r²SCAN predicts that La3YCo (space group C2/m) has a Co 3d orbital occupancy per atom of 7.9 and a Co 3d-band center vs. EF (occupied states) of -1.94 eV. r2SCAN+rVV10 predicts that C12H10Br2CdN4S4 (space group P21212) has a H 1s orbital occupancy per atom of 0.6, a band center ε_1s − E_VBM of occupied H states of -6.75 eV, a S 3p orbital occupancy per atom of 4.1, a band center ε_3p − E_VBM of occupied S states of -2.78 eV, a Br 4p orbital occupancy per atom of 5.7 and a band center ε_4p − E_VBM of occupied Br states of -0.98 eV. r2SCAN+rVV10 predicts that La4PN2Te2 (space group C2/m) has a La 5d orbital occupancy per atom of 1.8, a band center ε_5d − E_VBM of occupied La states of -2.32 eV, a La 4f orbital occupancy per atom of 0.2, a band center ε_4f − E_VBM of occupied La states of -1.08 eV, a P 3p orbital occupancy per atom of 3.7 and a band center ε_3p − E_VBM of occupied P states of -1.37 eV. r²SCAN gives FeNi9Ge2 (space group P4/mmm, No. 123) a Ge 4p orbital occupancy per atom of 3.1 and a Ge 4p-band center vs. EF (occupied states) of -4.98 eV. r2SCAN+U+rVV10 gives Li2Mn2Cl7 (space group C2/m, No. 12) a Mn 3d orbital occupancy per atom of 5.1, a band center ε_3d − E_VBM of occupied Mn states of -3.28 eV, a Cl 3p orbital occupancy per atom of 5.6 and a band center ε_3p − E_VBM of occupied Cl states of -2.14 eV. r²SCAN gives Mg2RhPt (space group P4/mmm, No. 123) a Rh 4d orbital occupancy per atom of 8.9, a Rh 4d-band center vs. EF (occupied states) of -1.73 eV, a Pt 5d orbital occupancy per atom of 9.4 and a Pt 5d-band center vs. EF (occupied states) of -3.09 eV. r2SCAN+rVV10 gives C6H12Ga4O18P6 (space group P-1) a Ga 4s orbital occupancy per atom of 0.5, a band center ε_4s − E_VBM of occupied Ga states of -7.49 eV, a Ga 4p orbital occupancy per atom of 0.8, a band center ε_4p − E_VBM of occupied Ga states of -4.83 eV, a H 1s orbital occupancy per atom of 0.7 and a band center ε_1s − E_VBM of occupied H states of -4.36 eV. r2SCAN+rVV10 gives Ag5Br7 (space group P-1, No. 2) an Ag 4d orbital occupancy per atom of 9.8, an Ag 4d-band center vs. EF (occupied states) of -2.99 eV, a Br 4p orbital occupancy per atom of 5.5 and a Br 4p-band center vs. EF (occupied states) of -2.64 eV. r2SCAN+rVV10 predicts that U3NbSb5 (space group P63/mcm, No. 193) has a U 6d orbital occupancy per atom of 2.6, a U 5f orbital occupancy per atom of 3.1, a U 5f-band center vs. EF (occupied states) of -0.83 eV, a Nb 4d orbital occupancy per atom of 4.3, a Nb 4d-band center vs. EF (occupied states) of -2.53 eV and a Sb 5s orbital occupancy per atom of 1.4. r²SCAN predicts that Ba2CeTiO6 (space group C2/m, No. 12) has a Ti 3d orbital occupancy per atom of 1.9, a band center ε_3d − E_VBM of occupied Ti states of -2.63 eV, an O 2p orbital occupancy per atom of 5.0 and a band center ε_2p − E_VBM of occupied O states of -1.62 eV. r²SCAN gives Sr3Ni4Ir2As6 (space group Immm) a Ni 3d orbital occupancy per atom of 8.9, a Ni 3d-band center vs. EF (occupied states) of -2.25 eV, an Ir 5d orbital occupancy per atom of 8.1, an Ir 5d-band center vs. EF (occupied states) of -3.31 eV, an As 4s orbital occupancy per atom of 1.7 and an As 4s-band center vs. EF (occupied states) of -11.92 eV. r2SCAN+rVV10 predicts that C17H13NO3 (space group P-1) has a C 2p orbital occupancy per atom of 2.7, a band center ε_2p − E_VBM of occupied C states of -5.17 eV, a H 1s orbital occupancy per atom of 0.7, a band center ε_1s − E_VBM of occupied H states of -5.82 eV, an O 2p orbital occupancy per atom of 4.3 and a band center ε_2p − E_VBM of occupied O states of -4.76 eV. r2SCAN+rVV10 gives C26H18Br2N2Ni (space group P-1, No. 2) a C 2p orbital occupancy per atom of 2.8, a band center ε_2p − E_VBM of occupied C states of -4.67 eV, a Br 4p orbital occupancy per atom of 5.4 and a band center ε_4p − E_VBM of occupied Br states of -1.66 eV. r²SCAN gives In3O4F (space group Cc, No. 9) a F 2p orbital occupancy per atom of 5.5 and a band center ε_2p − E_VBM of occupied F states of -4.36 eV. r²SCAN gives In2Ga7 (space group P-31m, No. 162) an In 5s orbital occupancy per atom of 1.1, an In 5s-band center vs. EF (occupied states) of -5.00 eV, an In 5p orbital occupancy per atom of 1.7, an In 5p-band center vs. EF (occupied states) of -4.02 eV, a Ga 4s orbital occupancy per atom of 1.2 and a Ga 4s-band center vs. EF (occupied states) of -5.68 eV. r2SCAN+rVV10 gives Pb2OI2 (space group C2/m, No. 12) an I 5p orbital occupancy per atom of 5.3 and a band center ε_5p − E_VBM of occupied I states of -1.57 eV.